Computed values

Sn3Ge3N8 (space group Pm), (001) biaxial strain, ε = +2.25% by PBEsol => distance from tin to the furthest atom in its first coordination sphere 2.073 Å, out-of-plane strain normal to (001) -1.812 %
NbVO4 (space group Pmn21) by PBEsol => distance from niobium to the furthest atom in its first coordination sphere 2.160 Å